First-principles data

monoclinic HfO2 (P21/c), Co on Hf's site, charge +1, spin 1, about C1 symmetry, nucleus: O with 1 Co at 1.89 Å and 3 Hf at 2.18 to 2.30 Å, 1.89 Å from the atom with the most spin / DD-PBE0 on HSE06 geometries (remark: a lower, rearranged state exists; the ground state is unsure) / Fermi contact hyperfine coupling a_iso of ¹⁷O: 3.87 MHz / electron–nuclear dipolar coupling constant T for ¹⁷O (A∥ = A_iso + 2T): 5.94 MHz / ¹⁷O quadrupolar coupling constant C_Q: -6.76 MHz / Voronoi spin population of the atom: -0.071 electrons
α-quartz O2Si, F–Mg complex (F_O–Mg_Si), charge 0, spin 1/2, about C1 symmetry, nucleus: O with 1 Si at 1.67 Å and 1 Mg at 1.99 Å, with the most spin / DFT-HSE06 (remark: HSE06, which gave the structure, may spread the hole too far) / Fermi contact hyperfine coupling a_iso of ¹⁷O: -42.8 MHz / electron–nuclear dipolar coupling constant T for ¹⁷O (A∥ = A_iso + 2T): -127 MHz / ¹⁷O quadrupolar coupling constant C_Q: -14.3 MHz / EFG asymmetry parameter η: 0.46 / Voronoi spin population of the atom: 0.852 electrons / s-orbital spin population in the atom's PAW sphere: 0.012 electrons